In₃Ga₂N₅ (Imm2), Sb-on-N substitution (Sb_N) (site 3 of 3), 1/15 substitution
functional: GGA-PBEsol
substitution energy: 3.40 eV

Ge₄SSe₃ (Pc), neutral Se antisite on the S site (Se_S), 32-atom supercell, referenced to the pure elements
functional: r²SCAN
remark: doubtful: it includes the strain energy of another functional's geometry
formation energy: 0.13 eV